Calculated properties

crystal  symmetry  system  method  result
ZnMg2O3  Cmc21, orthorhombic  (100) surface plane, slab thickness = 4.9 Å  HSEsol  electron affinity (EA) 2.44 eV
RhBa2  P42/mnm, tetragonal  (001) surface plane, slab thickness = 11.4 Å  r2SCAN+SOC  mean density of states in a window of roughly ±0.2 eV centred on E_F 0.952 states/eV per atom